CCSD(T)//ωB97X-D3(BJ) predicts that the gas-phase reaction MoF5 + HCl → MoClF4 + HF (remark: the same calculation in ωB97M-V missed its lab check on activation energies; its basis overbinds saddles with such heavy atoms, so the barrier is probably too low) has a doublet TS enthalpy relative to isolated reactants (T = 298 K) of 0.3 kJ mol⁻¹.
HSE06-D3//r²SCAN+rVV10 gives H2O adsorbed on Ge(100)-(2×1), with one H on each dimer atom (coverage 0.78 per nm², intact) (remark: not checked against measurements) an E_slab+ads − E_slab − E_ads,free of -0.24 eV.